Simulation summary

HSE06 hybrid DFT run on monoclinic Sc2Ga3AlN6 (space group C2/m), (100) facet, 13.6 Å thick finished: calculated smallest direct gap = 2.146 eV
r2SCAN meta-GGA run on monoclinic CuSnSbSe3 (space group P2_1/m) (remark: doubtful: it includes the strain energy of another functional's geometry) finished: energy of formation = -0.24 eV/atom